Crystal & Space group & Case & Theory & Remark & Result \\
\hline
Mg2Pd2Ga3 & C2/m & (001) surface, 6.2 Å film & DFT-r2SCAN & - & mean density of states in a window of roughly ±0.2 eV centred on E$_F$ 0.833 states/eV per atom \\
(10-10) Ca$_3$IrIn$_3$Ge$_2$ surface & P-62m & 12.6 Å film & r2SCAN+SOC & - & mean density of states in a window of roughly ±0.2 eV centred on E$_F$ 0.571 states/eV per atom \\
Mg6Pt2Ag & P-3m1 & (10-10) surface, 15.9 Å film & r2SCAN+SOC & - & mean density of states in a window of roughly ±0.2 eV centred on E$_F$ 0.325 states/eV per atom \\
Ni2CuIn & I-4m2 & - & DFT (LDA) & - & mean density of states in a window of roughly ±0.2 eV centred on E$_F$ 0.586 states/eV per atom; mean Fermi speed 4.906 10⁵ m/s \\
(10-11) Rh$_2$Ni$_3$ surface & R-3m & 8.9 Å film & DFT-PBEsol & - & mean density of states in a window of roughly ±0.2 eV centred on E$_F$ 1.720 states/eV per atom; near-E$_F$ spin polarization -31.98 %; highest spin moment of any atom 0.765 μ_B \\
(110) Pt$_5$Au surface & P4/mmm & 9.9 Å film & r2SCAN+SOC & doubtful & mean density of states in a window of roughly ±0.2 eV centred on E$_F$ 1.286 states/eV per atom \\
(11-20) Ti$_2$PdN surface & R-3m & 4.4 Å film & DFT-HSE06 & - & mean density of states in a window of roughly ±0.2 eV centred on E$_F$ 0.525 states/eV per atom \\
(110) CoPtNi$_2$Al$_4$ surface & P4mm & 6.1 Å film & DFT-r2SCAN & - & mean density of states in a window of roughly ±0.2 eV centred on E$_F$ 0.388 states/eV per atom; near-E$_F$ spin polarization 0.10 %; highest spin moment of any atom 1.224 μ_B \\